Calculated properties

| Crystal | System | Method | Remark | Lower limit of log10 r_uptake(Ru(0001)) − log10 r_uptake(SiOCH) at 150 °C | Upper estimate of log10 of the uptake rate on Ru(0001) relative to SiOCH at 150 °C |
|---|---|---|---|---|---|
| bare Ru(0001) versus methylated amorphous SiO2 (a model of SiOCH), with 2.8 Si-CH3 and 1.4 OH per nm² | initial uptake of bis(ethylcyclopentadienyl)ruthenium after the inhibitor benzaldehyde (100 Pa; a full layer wherever it stays), precursor at 10 Pa | transition-state theory on rev-vdW-DF2//r2SCAN+rVV10 (no better than guessing on published processes) | this method missed its lab check on sticking probabilities; first steps on ideal surfaces, not a film's selectivity; one patch of a glass that a learned potential made; the limits are for a further step that takes 1 s or no time; the slab may have a lower form; this approach missed its lab check on selectivity; uptake on Ru(0001) is rough; uptake on SiOCH is rough | 1.3 | 4.2 |